Computed values

Within PBE+rVV10L+U, a 2D sheet of Bi$_{2}$MnTe$_{4}$ (bilayer, 0° twist, Te over deeper-lying Te) is found to have a maximum site-projected spin moment of 4.494 μB.